Cu2Zn3(AsO4)3 (C2/c); r2SCAN+U; magnetic moment 0.00 μB per atom